Simulation summary

formula  symmetry  system  theory  result
tetragonal Pt-Hg compound PtHg₂  P4/mmm  +1.5% [110] uniaxial strain  WC  average DOS within approximately ±0.2 eV of the Fermi level 0.339 states/eV per atom; Fermi-surface average of vF 9.065 10⁵ m/s
trigonal Hf-Nb compound Hf₄Nb  P3̄m1  at 1 GPa  AM05  average DOS within approximately ±0.2 eV of the Fermi level 0.894 states/eV per atom